DFT results

r²SCAN+D4 run on ordered Cd0.8Hg0.2Te(100) [I-4, no. 82], 20.5 Å film (remark: doubtful: it includes the strain energy of another functional's geometry) finished: γ_surf = 0.6 J/m2
PET-MAD-S 1.6 (machine-learned potential) run on Nb3CN2 [Immm], (001) surface, 14.1 Å film finished: γ_surf = 2.0 J/m2
DFT (PBE) run on Mn (manganese) [Fm-3m, no. 225], (001) slab, 7.0 Å film (remark: doubtful) finished: γ_surf = 3.5 J/m2
PET-MAD-S 1.6 (machine-learned potential) run on Li2MgTl [Fm-3m], (110) surface, 7.1 Å film finished: γ_surf = 0.7 J/m2
DFT (PBEsol) run on ordered PtGe0.5Si0.5(100) [Pmn21, no. 31], 5.5 Å film (remark: doubtful: it includes the strain energy of another functional's geometry) finished: γ_surf = 1.6 J/m2
r2SCAN meta-GGA run on α-germanium telluride(11-20), 4.2 Å film (remark: doubtful: it includes the strain energy of another functional's geometry) finished: γ_surf = 0.2 J/m2
DFT (PBEsol) run on TaNb2CN2(010) [Imm2, no. 44], 6.6 Å film (remark: doubtful: it includes the strain energy of another functional's geometry) finished: γ_surf = 1.9 J/m2
PET-MAD-S 1.6 (machine-learned potential) run on rock-salt niobium carbide(001) [Fm-3m, no. 225], 8.9 Å film finished: γ_surf = 1.4 J/m2 [experimental value: NbC (Fm-3m): mean surface energy = 2.35 J/m²]
SevenNet-0 (machine-learned potential) run on fct PtFe(110), 7.6 Å film finished: γ_surf = 1.5 J/m2
DFT (PBE) run on Cd3ZnO4 [C2/m], (010) surface, 6.6 Å film finished: γ_surf = 1.0 J/m2
MACE-MPA-0 (machine-learned potential) run on orthorhombic nickel germanide(100) [Pnma, no. 62], 8.1 Å film finished: γ_surf = 1.6 J/m2
DFT (PBE) run on NaSn2As2(11-20) [R-3m, no. 166], 4.1 Å film finished: γ_surf = 0.5 J/m2
r2SCAN meta-GGA run on ZrSn2 [Fddd], (010) surface, 12.1 Å film (remark: doubtful: it includes the strain energy of another functional's geometry) finished: γ_surf = 1.1 J/m2
DFT-LDA run on Cs2SnI6 (cesium tin(IV) iodide) [Fm-3m, no. 225], (111) slab, 13.9 Å film finished: γ_surf = 0.1 J/m2
DFT (PBEsol) run on ordered In0.2Ga0.8As0.6Sb0.4(010) [Cm, no. 8], 6.3 Å film finished: γ_surf = 0.6 J/m2
DFT (PBE) run on TiHfCN [R3m], (11-20) surface, 4.7 Å film (remark: doubtful: it includes the strain energy of another functional's geometry) finished: γ_surf = 3.4 J/m2